Calculated properties

Mo(N(CH3)2)4 adsorbed on Mo(321) by rev-vdW-DF2 (remark: some starts fell apart, so it may be short-lived) => nearest-neighbor distance from adsorbate Mo to surface Mo 2.52 Å, nearest surface Mo distance from adsorbate N 2.15 Å, nearest surface Mo distance from adsorbate C 2.66 Å, longest intra-adsorbate Mo-N bond length 2.26 Å, longest intra-adsorbate C-N bond length 1.48 Å, d_Mo–C of the adsorbed species 2.68 Å